When orthorhombic perovskite ScAlO3 is calculated with BSE on r2SCAN, the linear dichroism in O K-edge XAS is 0.78 Mb and the redshift of the first oxygen K-edge peak from the conduction band onset by the Bethe-Salpeter equation is 0.9 eV.

When monoclinic Sn2OF5 (C2/m) is calculated with BSE on r2SCAN, the linear dichroism in O K-edge XAS is 4.69 Mb and the redshift of the first oxygen K-edge peak from the conduction band onset by the Bethe-Salpeter equation is 0.6 eV.

We ran BSE on r2SCAN on tetragonal AgBiCr2O8 (silver bismuth chromium oxide) (I-4) and found that its linear dichroism in O K-edge XAS is 0.81 Mb and its redshift of the first oxygen K-edge peak from the conduction band onset by the Bethe-Salpeter equation is 1.3 eV.

We ran BSE on r2SCAN on palmierite-type Ba3V2O8 and found that its linear dichroism in O K-edge XAS is 1.54 Mb and its redshift of the first oxygen K-edge peak from the conduction band onset by the Bethe-Salpeter equation is 2.8 eV.

We ran BSE on r2SCAN on monoclinic Rb2BaO2 (rubidium barium oxide) (P2_1/c) and found that its linear dichroism in O K-edge XAS is 1.14 Mb and its redshift of the first oxygen K-edge peak from the conduction band onset by the Bethe-Salpeter equation is 0.2 eV.

We ran BSE on r2SCAN on wulfenite (PbMoO4) (I4_1/a) and found that its linear dichroism in O K-edge XAS is 0.59 Mb and its redshift of the first oxygen K-edge peak from the conduction band onset by the Bethe-Salpeter equation is 1.8 eV.

We ran BSE on r2SCAN on monoclinic Mg2Si3O8 (C2/m) and found that its linear dichroism in O K-edge XAS is 2.23 Mb and its redshift of the first oxygen K-edge peak from the conduction band onset by the Bethe-Salpeter equation is -1.1 eV.

When Y2HfO5 (Cmcm) is calculated with BSE on r2SCAN, the linear dichroism in O K-edge XAS is 4.98 Mb and the redshift of the first oxygen K-edge peak from the conduction band onset by the Bethe-Salpeter equation is 0.5 eV.

We ran BSE on r2SCAN on rhombohedral NaSr3NbO6 (sodium strontium niobium oxide) (R-3c) and found that its linear dichroism in O K-edge XAS is 0.41 Mb and its redshift of the first oxygen K-edge peak from the conduction band onset by the Bethe-Salpeter equation is 2.0 eV.

We ran BSE on r2SCAN on KAgCO3 (Ibca) and found that its linear dichroism in O K-edge XAS is 2.883 Mb and its redshift of the first oxygen K-edge peak from the conduction band onset by the Bethe-Salpeter equation is 1.8 eV.

When H-LaBO3 (P21/m) is calculated with BSE on r2SCAN, the linear dichroism in O K-edge XAS is 2.52 Mb and the redshift of the first oxygen K-edge peak from the conduction band onset by the Bethe-Salpeter equation is 1.1 eV.

We ran BSE on r2SCAN on monoclinic InTaO3 (indium tantalum oxide) (C2/m) and found that its linear dichroism in O K-edge XAS is 2.31 Mb and its redshift of the first oxygen K-edge peak from the conduction band onset by the Bethe-Salpeter equation is -0.1 eV.